DFT results

* In4Au4BiSb3 (P-43m): revTPSS (remark: doubtful) density of states within about 0.4 eV of the Fermi level 0.541 states/eV per atom
* Ca3YAl8 (P3m1): OFR2 density of states within about 0.4 eV of the Fermi level 0.512 states/eV per atom
* ScAg4 (I4/m): MS0 density of states within about 0.4 eV of the Fermi level 0.305 states/eV per atom
* Ba2MgCdAu4Zn4 (C2/m): optB88-vdW density of states within about 0.4 eV of the Fermi level 0.449 states/eV per atom
* Mn2Fe2HfZrSi4 (C222): WC density of states within about 0.4 eV of the Fermi level 0.661 states/eV per atom, spin polarisation near the Fermi level -26.43 %, largest spin moment on one atom 2.337 μB
* VTaNbC3 (P4mm): SOGGA density of states within about 0.4 eV of the Fermi level 0.445 states/eV per atom
* Pb2Be4S3Se3 (P3m1): HISS+SOC density of states within about 0.4 eV of the Fermi level 0.144 states/eV per atom
* In4AuSb2As3 (Imm2): r2SCAN density of states within about 0.4 eV of the Fermi level 0.401 states/eV per atom, highest zone-centre vibration of the computed cell 214.5 cm⁻¹, energy of mixing from In4AuSb5 and In4AuAs5 in the Imm2 structure 3.105 meV/atom
* Ti4Bi2Sb5As (Amm2), +1.2% biaxial strain in the (010) plane: HSEsol density of states within about 0.4 eV of the Fermi level 0.264 states/eV per atom, energy relative to the unstrained cell 3.864 meV/atom, mean in-plane stress, positive in tension 2.465 GPa
* Nb7MoC4 (P3m1): r2SCAN density of states within about 0.4 eV of the Fermi level 0.419 states/eV per atom, highest zone-centre vibration of the computed cell 641.6 cm⁻¹, energy of mixing from Mo2C and Nb2C in the P-3m1 structure -6.672 meV/atom
* CsKO2Cl (Cm): BEEF-vdW (remark: doubtful: the average over energy may be far from the value at the Fermi level itself, and can even change the other way) density of states within about 0.4 eV of the Fermi level 1.086 states/eV per atom
* HfTiSnPtSe8 (P2/m): BEEF-vdW (remark: doubtful: it relaxed to a cell whose proportions differ from the given one's by over 8%) density of states within about 0.4 eV of the Fermi level 0.298 states/eV per atom
* LaAgPt2Al2 (Cccm): rSCAN (remark: doubtful) density of states within about 0.4 eV of the Fermi level 0.511 states/eV per atom
* La2Zn2Al4SiGe (Amm2): HISS density of states within about 0.4 eV of the Fermi level 0.377 states/eV per atom, energy of mixing from LaZnAl2Si and LaZnAl2Ge in the I4mm structure -0.069 meV/atom
* Ti2TaAlC2 (P3m1): r2SCAN+rVV10 density of states within about 0.4 eV of the Fermi level 0.313 states/eV per atom
* Nb3Mo2Rh (P4/mmm): PBEsol density of states within about 0.4 eV of the Fermi level 0.720 states/eV per atom, highest zone-centre vibration of the computed cell 256.6 cm⁻¹
* manganese tetrathiomolybdate (MnMoS4) (P2/m): LDA density of states within about 0.4 eV of the Fermi level 0.672 states/eV per atom, spin polarisation near the Fermi level -8.61 %, largest spin moment on one atom 2.556 μB
* Pt4S5Te3 (P3m1): HSE06 density of states within about 0.4 eV of the Fermi level 0.149 states/eV per atom
* Sc3IrRuTl (I4/mmm): r2SCAN+SOC density of states within about 0.4 eV of the Fermi level 0.335 states/eV per atom, energy of mixing from Sc3Ru2Tl and Sc3Ir2Tl in the P4/mmm structure -25.16 meV/atom
* BaSrMg4In2Ga2 (Amm2): LDA density of states within about 0.4 eV of the Fermi level 0.508 states/eV per atom, energy of mixing from BaMg2InGa and SrMg2InGa in the I4mm structure 2.429 meV/atom
* Au4In7Sb (P-43m): r2SCAN+SOC (remark: doubtful) density of states within about 0.4 eV of the Fermi level 0.287 states/eV per atom
* Sr4InGa5Si2 (Imm2), cell parameters taken from Ba4InGa5Si2: PBEsol density of states within about 0.4 eV of the Fermi level 0.410 states/eV per atom
* Fe4CoNi (P2/m): PBEsol+SOC density of states within about 0.4 eV of the Fermi level 1.006 states/eV per atom, largest spin moment on one atom 2.565 μB, largest orbital moment on one atom, in size 0.071 μB
* Zr2CrFe3 (R-3m): HSE06 (remark: not the ground state) density of states within about 0.4 eV of the Fermi level 0.480 states/eV per atom, spin polarisation near the Fermi level -15.81 %, largest spin moment on one atom 3.347 μB
* Cd6STe5 (P-3m1): optB86b-vdW (remark: doubtful) density of states within about 0.4 eV of the Fermi level 0.405 states/eV per atom
* Ca3CdRu2Zn6 (R3m): vdW-DF-cx density of states within about 0.4 eV of the Fermi level 0.440 states/eV per atom
* VCr2Rh9 (P-3m1): r2SCAN density of states within about 0.4 eV of the Fermi level 0.913 states/eV per atom, spin polarisation near the Fermi level 23.62 %, largest spin moment on one atom 2.779 μB
* SrRuFeGe2 (F222): HSE06 density of states within about 0.4 eV of the Fermi level 0.286 states/eV per atom, spin polarisation near the Fermi level 20.38 %, largest spin moment on one atom 3.067 μB
* Ge3SbGaTe6 (R3m): rev-vdW-DF2 density of states within about 0.4 eV of the Fermi level 0.343 states/eV per atom
* Ba2MgZnGe2 (P-4m2): r2SCAN density of states within about 0.4 eV of the Fermi level 0.129 states/eV per atom, highest zone-centre vibration of the computed cell 266.9 cm⁻¹, energy of mixing from BaMgGe and BaZnGe in the P4/nmm structure 7.619 meV/atom
* SmNi2P2 (Fmmm), (001)-plane biaxial strain: +2%: HSE06 density of states within about 0.4 eV of the Fermi level 0.333 states/eV per atom, largest spin moment on one atom 5.159 μB
* TiAgGa (Amm2), cell parameters taken from ScAgGa: HSE06 density of states within about 0.4 eV of the Fermi level 0.598 states/eV per atom